DFT results

We ran r2SCAN+rVV10 on Ca2AgSbO6(100) surface in P21/m, #11 (remark: may be polar) and found that its E_surf is 1.3 J m⁻². When NaCaPt2Ge(110) surface in Cc, #9 is calculated with DFT-r2SCAN, the E_surf is 1.0 J m⁻². When BaSrMgWO6(110) surface in F-43m, #216 is calculated with DFT-PBEsol, the E_surf is 1.1 J m⁻². We ran DFT-r2SCAN on the (100) surface of Rb2Zn5As4 in Cmcm and found that its E_surf is 0.4 J m⁻². We ran DFT-r2SCAN on OsAl31(221) surface in Pm-3m, #221 and found that its E_surf is 1.1 J m⁻². We ran r2SCAN+rVV10 on the (11-22) surface of Ba3Bi2MgO9 in P63/mmc and found that its E_surf is 1.2 J m⁻². When the (011) surface of K4P3 in Cmcm is calculated with DFT-r2SCAN (remark: perhaps lowered by a distortion), the E_surf is 0.3 J m⁻². We ran r2SCAN+rVV10 on the (10-17) surface of SeF6 in R-3 and found that its E_surf is 0.1 J m⁻². We ran r2SCAN+rVV10 on WC-type ZrS(11-20) surface and found that its E_surf is 2.1 J m⁻². When Zr5In2C3(01-15) surface in R-3m, #166 is calculated with DFT-r2SCAN, the E_surf is 1.9 J m⁻². When UPtZn(100) surface in Pnma, #62 is calculated with DFT-r2SCAN, the E_surf is 1.5 J m⁻². We ran DFT-r2SCAN on Nb3V(111) surface in Cmcm, #63 and found that its E_surf is 2.4 J m⁻². When the (011) surface of RbCu2I3 in Pnma is calculated with DFT-r2SCAN, the E_surf is 0.1 J m⁻². When HfTiSe4(100) surface in P2/m, #10 is calculated with r2SCAN+rVV10, the E_surf is 0.2 J m⁻². When ZnIn2SnSb4(110) surface in I-42m, #121 is calculated with r2SCAN+rVV10, the E_surf is 0.6 J m⁻². When DyPt2In(21-30) surface in P63/mmc, #194 is calculated with DFT-PBEsol, the E_surf is 1.4 J m⁻². We ran DFT-r2SCAN on TiGe2O6(100) surface in C2/c, #15 and found that its E_surf is 0.7 J m⁻². When FeZrI6(2-1-12) surface in P-31c, #163 is calculated with r2SCAN+rVV10, the E_surf is 0.3 J m⁻². We ran DFT-r2SCAN on Mg2Si5N8(111) surface in P21, #4 (remark: may be polar) and found that its E_surf is 2.2 J m⁻². When Bi2AsSe(10-11) surface in R-3m, #166 is calculated with r2SCAN+rVV10, the E_surf is 0.3 J m⁻². We ran r2SCAN+rVV10 on SrAl5(10-12) surface in P6/mmm, #191 and found that its E_surf is 1.0 J m⁻². When Ni5InAl2(130) surface in Cmmm, #65 (spin-paired calculation) is calculated with DFT-r2SCAN, the E_surf is 1.8 J m⁻². When Ti4MnRu3(214) surface in P4/mmm, #123 is calculated with DFT-r2SCAN, the E_surf is 2.8 J m⁻². When GdPt2Sn(10-11) surface in P63/mmc, #194 is calculated with DFT-r2SCAN, the E_surf is 1.4 J m⁻². When TlVCl3(10-10) surface in P63/mmc, #194 is calculated with r2SCAN+rVV10, the E_surf is 0.2 J m⁻². We ran DFT-r2SCAN on Ru2P(100) surface in Pnma, #62 and found that its E_surf is 2.2 J m⁻². We ran DFT-r2SCAN on the (21-31) surface of HfRuGe in P-62m and found that its E_surf is 2.1 J m⁻². We ran DFT-r2SCAN on the (221) surface of YB4 in P4/mbm and found that its E_surf is 2.0 J m⁻². When Nb2SnB(10-10) surface in P63/mmc, #194 is calculated with DFT-r2SCAN, the E_surf is 1.8 J m⁻². We ran DFT-PBEsol on NiAs-type TiAs(20-21) surface and found that its E_surf is 1.6 J m⁻². We ran DFT-r2SCAN on Gd5Si2BO13(010) surface in Pm, #6 (remark: may be polar) and found that its E_surf is 2.1 J m⁻². We ran DFT-r2SCAN on the (010) surface of Cu5Ge2 in Cmcm and found that its E_surf is 0.9 J m⁻².